Simulation summary

With DFT (LDA), we obtain for Ga1 In2 P3 in #44 (-2.4% uniaxial strain parallel to [001]) a lowest zone-centre optic mode frequency (negative when imaginary) of 67.56 cm^-1.
Calculations on Bi2 S1 Te2 in #166 ((0001)-plane biaxial strain: +3.6%) with PBEsol+D3(BJ) yield a lowest zone-centre optic mode frequency (negative when imaginary) of 45.82 cm^-1.
Calculations on Al1 In1 Mg1 O4 in #74 with SevenNet-0+D3(BJ) (machine-learned potential) yield a lowest zone-centre optic mode frequency (negative when imaginary) of 94.83 cm^-1.
With DFT (LDA), we obtain for cubic K3Sb (under 3 GPa pressure) a lowest zone-centre optic mode frequency (negative when imaginary) of 87.51 cm^-1.
Calculations on Al1 La2 O6 Sc1 in #123 with SevenNet-l3i5 (machine-learned potential) yield a lowest zone-centre optic mode frequency (negative when imaginary) of -98.26 cm^-1.
With PET-OMAD-S (machine-learned potential), we obtain for Ge5 Si1 in #44 ((001)-plane biaxial strain: +0.75%) a lowest zone-centre optic mode frequency (negative when imaginary) of 78.21 cm^-1.
Calculations on LaYO3 in P3m1 (-2.4% biaxial strain in the (11-20) plane) with DFT-PBE yield a lowest zone-centre optic mode frequency (negative when imaginary) of 118.7 cm^-1, an average high-frequency dielectric constant of 4.652 and a long-wavelength index of refraction (isotropic average) of 2.157.
With DFT-PBEsol, we obtain for wurtzite CdTe in P63mc a lowest zone-centre optic mode frequency (negative when imaginary) of 27.66 cm^-1.
With MACE-MPA-0 (machine-learned potential), we obtain for CuPt-ordered InP0.5As0.5 a lowest zone-centre optic mode frequency (negative when imaginary) of 52.55 cm^-1.
Calculations on Ge5Si3 in P3m1 (-0.8% uniaxial strain along [11-20]) with CHGNet 0.3.0 (machine-learned potential) yield a lowest zone-centre optic mode frequency (negative when imaginary) of 23.78 cm^-1.
Calculations on Ba2 O9 Sr1 Ti3 in #65 with rigid-ion Morse (force field) yield a lowest zone-centre optic mode frequency (negative when imaginary) of 91.29 cm^-1.
Calculations on Cl4 Zr1 in #13 (uniaxial [100] strain of +2.4%, laterally clamped) with PBE+D3(BJ) yield a lowest zone-centre optic mode frequency (negative when imaginary) of 36.73 cm^-1, an average high-frequency dielectric constant of 3.287 and a long-wavelength index of refraction (isotropic average) of 1.813.
With DFT-PBEsol, we obtain for Al2 Mg3 O6 in #160 a lowest zone-centre optic mode frequency (negative when imaginary) of 81.99 cm^-1.
With revPBE, we obtain for zinc-blende GaAs in F-43m (-4.5% uniaxial strain along [111]) a lowest zone-centre optic mode frequency (negative when imaginary) of 254.9 cm^-1.
Calculations on ordered Al0.5Ga0.5P in #115 with PBEsol+D3 yield a lowest zone-centre optic mode frequency (negative when imaginary) of 111.6 cm^-1.
Calculations on ordered Mg0.5Cd0.5Al2O4 in #216 with MACE-MPA-0 (machine-learned potential) yield a lowest zone-centre optic mode frequency (negative when imaginary) of 159.0 cm^-1.
Calculations on SiGe in Pmma (+2% biaxial strain in the (010) plane) with MACE-MPA-0 (machine-learned potential) yield a lowest zone-centre optic mode frequency (negative when imaginary) of 108.5 cm^-1.
With PET-MAD-S 1.6 (machine-learned potential), we obtain for Al1 Ga3 In4 N7 Sb1 in #6 a lowest zone-centre optic mode frequency (negative when imaginary) of 63.78 cm^-1.
With PET-MAD-S 1.6 (machine-learned potential), we obtain for CdHgPb3Se5 in Imm2 a lowest zone-centre optic mode frequency (negative when imaginary) of -37.78 cm^-1.
Calculations on As1 Sb3 Se3 in #160 with DFT-PBEsol yield a lowest zone-centre optic mode frequency (negative when imaginary) of 36.48 cm^-1.
Calculations on ZrIr4Ag in F-43m with SevenNet-l3i5 (machine-learned potential) yield a lowest zone-centre optic mode frequency (negative when imaginary) of 34.00 cm^-1.
With DFT-PBE, we obtain for VF2 in P42/mnm (-0.5% biaxial strain in the (001) plane) a lowest zone-centre optic mode frequency (negative when imaginary) of 58.48 cm^-1.
Calculations on Ge5C3 in P-43m with DFT (LDA) yield a lowest zone-centre optic mode frequency (negative when imaginary) of 150.8 cm^-1.
With PET-OMat-S+D3(BJ) (machine-learned potential), we obtain for α-quartz SiO2 ((0001)-plane biaxial strain: +2%) a lowest zone-centre optic mode frequency (negative when imaginary) of 122.2 cm^-1.